Computed values

At the PET-OMAD-S (machine-learned potential) level, pyrite-type GeN2 ((001) biaxial strain, ε = +0.5%) shows an energy difference ΔE with respect to the unstrained lattice of 0.710 meV/atom and an average of the two in-plane principal stresses (tension taken as positive) of 2.708 GPa.
According to GGA-PBEsol, AuCu5Sn6 [C2/m, no. 12] (sheared by +6.75% between the [001] and [010] axes) (remark: doubtful) has an energy difference ΔE with respect to the unstrained lattice of 6.436 meV/atom.